Calculated properties

r2SCAN+SOC gives AgLa2Y (I-4m2) a volume of 29.9 Å³ per atom.
hybrid DFT (HSE06) gives BeZnS₂ (Pmc2₁, no. 26) a formation energy of -1.03 eV per atom.